hexagonal CaPtGa in #187, neutral vacancy on the platinum sublattice, 36-atom cell by PBEsol → electronic DOS in a window of about ±0.4 eV centered on the Fermi energy 0.561 states/eV per atom